In2SeS (R3m), -0.75% biaxial strain in the (0001) plane by optB88-vdW => softest optical mode frequency at q = 0 (negative if unstable) 40.96 cm-1
PtZnO3 (Cmcm), at a pressure of 4 GPa by DFT-r2SCAN => atomic volume 10.1 Å³/atom
ordered NaMnP0.25As0.75 (P4mm), -0.8% (100) biaxial strain by DFT (LDA) => highest spin magnetic moment among all atomic sites 3.673 Bohr magnetons
GeSiN2O (Cm), -2.25% equibiaxial strain in (100), other strain components zero by DFT (LDA) => theoretical band gap Eg 3.96 eV